First-principles data

r2SCAN+rVV10 predicts that BiBa2TlS4 (Cmmm) has a D_calc of 5.69 g/cc, an energy relative to competing phases of 7 meV/atom and a cohesive energy Ec of 4.18 eV atom⁻¹.
PBE predicts that GaZnPt (F-43m) has a ΔEf of -0.5 eV atom⁻¹.
r2SCAN predicts that PdSr2C3 (P-3m1) has a ΔEf of -0.3 eV atom⁻¹.
r2SCAN predicts that NiSbAs (Cc) has an ε∞ of 26.80, a lowest zone-centre optical mode frequency of 62 cm⁻¹ and a highest zone-centre vibrational frequency including the LO shift of 299 cm⁻¹.
PBEsol predicts that copper(I) sulfide (Cu2S) (P4_32_12) has an average linear CTE at 300 K from full quasi-harmonic PBEsol calculations of 18.8 ×10⁻⁶ K⁻¹ and a degree of compensation of positive thermal expansion by NTE modes at T = 300 K, calculated with PBEsol of 0.0 %.
PBEsol predicts that ZnNa2GeS4 (C2) has a total magnetic moment per atom of 0.0 Bohr magnetons per atom.
In experiments on ZrSe2 (P-3m1), the band gap is 1.1 eV (1T). derived from HSE06+D3 and from r2SCAN's bands fitted to HSE06's (with spin-orbit coupling) predicts that zirconium diselenide (ZrSe2) (P-3m1) has a calculated Eg^SOC of 0.43 eV.
r2SCAN gives ZnNaP (P-6m2) an ε∞ of 7.58, a lowest optic-mode frequency ω_opt,min of 115 cm⁻¹, a highest zone-centre vibrational frequency including the LO shift of 393 cm⁻¹ and a Na vibrational wavenumber (in phase with its own images) of 123 cm⁻¹.